Computed values

With r²SCAN+U, we obtain for CoAgF5 (No. 15) a maximum integrated spin magnetization within an atomic sphere of 3.05 μ_B, a splitting between spin-up and spin-down bands averaged over the top 1 eV of filled states of 0.021 eV, a mean spin-splitting energy over the first 1 eV of the unoccupied bands of 0.014 eV and an energy change from the most favourable altermagnetic order to the most favourable competing order of 13 meV per magnetic atom.
Calculations on MnRbO2 (No. 2) with r²SCAN+U yield a maximum integrated spin magnetization within an atomic sphere of 3.24 μ_B.
Calculations on AgZn3C4O12 (No. 5) with DFT (r2SCAN) yield a maximum integrated spin magnetization within an atomic sphere of 0.39 μ_B.
With r²SCAN+U, we obtain for NaCeCu2F8 (I422) a maximum integrated spin magnetization within an atomic sphere of 0.82 μ_B.
With DFT (r2SCAN), we obtain for Ag3Zr2F14 (P-1) a maximum integrated spin magnetization within an atomic sphere of 0.61 μ_B.
Calculations on AgTeO4 (No. 2) with DFT (r2SCAN) yield a maximum integrated spin magnetization within an atomic sphere of 0.26 μ_B.
Calculations on La2Co2In (Cmmm) with DFT (r2SCAN) yield a maximum integrated spin magnetization within an atomic sphere of 1.61 μ_B.
With DFT (r2SCAN), we obtain for PdCr3N (No. 115) a maximum integrated spin magnetization within an atomic sphere of 2.60 μ_B.
With r²SCAN+U, we obtain for CrP3O9 (No. 188) a maximum integrated spin magnetization within an atomic sphere of 2.43 μ_B and an energy change from the most favourable altermagnetic order to the most favourable competing order of -0.3 meV per magnetic atom.
Calculations on Zn15Mn2Sc2 (No. 166) with DFT (r2SCAN) yield a maximum integrated spin magnetization within an atomic sphere of 3.76 μ_B.
Calculations on CaPdO5As (No. 2) with DFT (r2SCAN) yield a maximum integrated spin magnetization within an atomic sphere of 0.66 μ_B.
With DFT (r2SCAN), we obtain for MgMn4Pd5 (Pmmm) a maximum integrated spin magnetization within an atomic sphere of 4.13 μ_B.
Calculations on AuCs2F4 (No. 123) with DFT (r2SCAN) yield a maximum integrated spin magnetization within an atomic sphere of 0.55 μ_B.
Calculations on Mn2HfB2 (No. 139) with DFT (r2SCAN) yield a maximum integrated spin magnetization within an atomic sphere of 2.33 μ_B.
Calculations on PdCuTeO6 (No. 15) with r²SCAN+U yield a maximum integrated spin magnetization within an atomic sphere of 0.76 μ_B and an energy change from the most favourable altermagnetic order to the most favourable competing order of -0.5 meV per magnetic atom.
With r²SCAN+rVV10, we obtain for Ba2LaMnTe5 (Cmc21) a maximum integrated spin magnetization within an atomic sphere of 4.16 μ_B and an energy change from the most favourable altermagnetic order to the most favourable competing order of -39 meV per magnetic atom.
Calculations on MnLaB4 (No. 55) with DFT (r2SCAN) yield a maximum integrated spin magnetization within an atomic sphere of 2.70 μ_B and an energy change from the most favourable altermagnetic order to the most favourable competing order of -6.1 meV per magnetic atom.
With r²SCAN+U, we obtain for Co3TiO8 (P63mc) a maximum integrated spin magnetization within an atomic sphere of 0.96 μ_B and an energy change from the most favourable altermagnetic order to the most favourable competing order of -1.9 meV per magnetic atom.
With r²SCAN+U, we obtain for Na2CoPO4F (No. 60) a maximum integrated spin magnetization within an atomic sphere of 2.63 μ_B and an energy change from the most favourable altermagnetic order to the most favourable competing order of -0.2 meV per magnetic atom.
With r²SCAN+rVV10, we obtain for ordered K1.5Li0.5NpSe3 (No. 12) a maximum integrated spin magnetization within an atomic sphere of 3.05 μ_B.
Calculations on CrIn2Na3O6 (No. 12) with r²SCAN+U yield a maximum integrated spin magnetization within an atomic sphere of 2.51 μ_B.
With DFT (r2SCAN), we obtain for Sn2MnY2 (No. 12) a maximum integrated spin magnetization within an atomic sphere of 3.87 μ_B.
With DFT (r2SCAN), we obtain for MgMnCo (P4mm) a maximum integrated spin magnetization within an atomic sphere of 3.49 μ_B.
With DFT (r2SCAN), we obtain for HfSc2MnS6 (No. 146) a maximum integrated spin magnetization within an atomic sphere of 4.30 μ_B.
Calculations on Co2Y13 (No. 2) with DFT (r2SCAN) yield a maximum integrated spin magnetization within an atomic sphere of 0.22 μ_B.
Calculations on Zn4Cu3Fe (No. 123) with DFT (r2SCAN) yield a maximum integrated spin magnetization within an atomic sphere of 2.82 μ_B.
Calculations on FeTaTi3 (No. 12) with DFT (r2SCAN) yield a maximum integrated spin magnetization within an atomic sphere of 1.25 μ_B.
Calculations on ScTaAl2 (Pmmm) with DFT (r2SCAN) yield a maximum integrated spin magnetization within an atomic sphere of 0.27 μ_B.
Calculations on NbHfCe2N5 (No. 36) with DFT (r2SCAN) yield a maximum integrated spin magnetization within an atomic sphere of 0.73 μ_B, a splitting between spin-up and spin-down bands averaged over the top 1 eV of filled states of 0.013 eV, a mean spin-splitting energy over the first 1 eV of the unoccupied bands of 0.014 eV, a maximum current spin polarization of 26 % and an energy change from the most favourable altermagnetic order to the most favourable competing order of -1.4 meV per magnetic atom.
With DFT (r2SCAN), we obtain for ZnMn4GeN2 (No. 187) a maximum integrated spin magnetization within an atomic sphere of 3.22 μ_B and an energy change from the most favourable altermagnetic order to the most favourable competing order of -160 meV per magnetic atom.
Calculations on OsBa2RbO5 (No. 71) with DFT (r2SCAN) yield a maximum integrated spin magnetization within an atomic sphere of 1.24 μ_B.
Calculations on LaYFe2Si4 (Pm) with DFT (r2SCAN) yield a maximum integrated spin magnetization within an atomic sphere of 1.62 μ_B.